## BaSrPt2Ga2 [P-3m1], (11-20) surface, 6.5 Å film
r2SCAN+SOC results
electronic density of states near the Fermi level (within about 0.2 eV): 0.503 states/eV per atom